Simulation summary

| compound | space group | system | method | result |
|---|---|---|---|---|
| cubic In₄Ni | Pm3̄m | - | PET-OMat-S (machine-learned potential) | B_0 49 GPa |
| orthorhombic CdGeO₄Sn | Pmc2₁ | - | DFT (PBEsol) | calculated VBM–CBM gap 0.30 eV |
| shirokshinite (F₂KMg₂NaO₁₀Si₄) | - | -4.5% uniaxial deformation along [100] | PET-MAD-S 1.6 (machine-learned potential) | ΔE vs. the undeformed cell 15.55 meV per atom; stress along the uniaxial loading direction (positive for tension) -9.004 GPa |
| Na2AuH5 | I4mm | - | PBEsol+D3 | ΔE_f -0.19 eV per atom |